[LDA] BaPt4Zn (F-43m, #216): electronic density of states near the Fermi level (within about 0.2 eV) = 0.662 states/eV per atom
[HSE06] RbBrF2 (R-3m, #166), biaxially strained by -1.5% in the (0001) plane: volume per atom = 27.5 Å³ per atom
[PET-OMat-S (machine-learned potential)] Ac2SeSBr2 (P-4m2, #115): frequency of the lowest Γ-point optical mode (negative values denote imaginary frequencies) = 51.11 1/cm
[PBEsol] Pb6SnSe7 (R-3m): incompressibility = 54 GPa
[r2SCAN] Cd4Zn3S6Se (R3m, #160), at 1 GPa: frequency of the lowest Γ-point optical mode (negative values denote imaginary frequencies) = 23.49 1/cm
[PBEsol] SrB2C2 (I4/mcm, #140) (remark: doubtful: the gap is so narrow that the bands may be inverted): average electron effective mass = 0.79 m_e
[PBEsol+SOC] Fe2Si (diiron silicide) (P-3m1, #164), shear strain of +2.25% between the [0001] and [11-20] directions: electronic density of states near the Fermi level (within about 0.2 eV) = 0.592 states/eV per atom, largest on-site spin moment = 2.513 μ_B, largest single-atom μ_orb (magnitude) = 0.044 μ_B
[PBE0] InAl3Sb4 (P3m1, #156), biaxially strained by +2% in the (11-20) plane: frequency of the lowest Γ-point optical mode (negative values denote imaginary frequencies) = 37.04 1/cm
[DD-r²SCANH] Mg3ZnO4 (Cmmm): calculated E_g = 6.82 eV
[BLYP] ZrTiSi (P-62m, #189): volume per atom = 18.3 Å³ per atom
[PBEsol] Zn2AlGa3O8 (R-3m, #166): static k value = 10.7
[PET-OMAD-S (machine-learned potential)] Sc2CuAl (Amm2, #38) (remark: without LO-TO splitting): top zone-centre optical mode = 330 1/cm